First-principles data

Task: estimate the transition-state theory on optB88-vdW//r2SCAN+rVV10 result for the reaction O-[C3H9Si]* + AlMe2(OiPr) → O-AlMe(OiPr)* + [C3H9Si]Me (AlMe2(OiPr) = isopropoxodimethylaluminium) at a full inhibitor layer of (dimethylamino)trimethylsilane (bound by SiMe3(NMe2) + H* → SiC3H9* + C2H7N; 2.8 per nm²), less one molecule per cell, on a-SiO$_{2}$ (4.1 OH/nm²) (at a gas pressure of 10 Pa, in a 1.45 nm² simulation cell) (remark: not checked against measurements; one patch of a glass that a learned potential made; the slab has a lower form; with estimated vibrations).
Answer: log10 of the net rate per site in s⁻¹, ignoring competing reactions (150 °C) -9.1, log10 of the net rate per site in s⁻¹, ignoring competing reactions (250 °C) -7.9 and log10 of the net rate per site in s⁻¹, ignoring competing reactions (350 °C) -7.1